First-principles data

[HSE12] Ta₂Si [I4/mcm], Pd(Si) defect, on 1 of 8 sublattice sites: electronic density of states near the Fermi level (within about 0.4 eV) = 0.390 states/eV per atom
[DFT-HSE06] MgZn₂NiO₄ [Cmmm]: calculated band gap = 3.32 eV
[DFT-HSE06] Cu₂HgSiS₂Te₂ [Fmm2]: E_f = -0.33 eV/atom
[DFT (LDA)] K₄Ag₂SbBi [Amm2] (remark: doubtful): hole effective mass (harmonic mean over directions) = 1.674 m_0
[DFT-r2SCAN] Ta₇Mo [Im3̄m], neutral V(Ta) defect (next to 8 Ta), cell size N_atoms = 32: electronic density of states near the Fermi level (within about 0.4 eV) = 1.089 states/eV per atom
[N12] Cd₅ZnS₄Se₂ [P1], Br(S) defect (site 1 of 4), on 1 of 8 sublattice sites: substitutional energy = 0.98 eV
[DFT-PBEsol] FeNi5 [P4/mmm]: electronic density of states near the Fermi level (within about 0.2 eV) = 1.283 states/eV per atom, degree of spin polarisation around E_F = -70.68 %, modulus of rigidity (Hill average) = 104.6 GPa, E_VRH = 270.9 GPa, elastic tensor component C11 = 394.0 GPa, elastic tensor component C12 = 82.12 GPa
[DFT-r2SCAN] Pd₄Au₅(100) [I4/mmm], slab thickness = 17.0 Å: E_surf = 1.55 J/m^2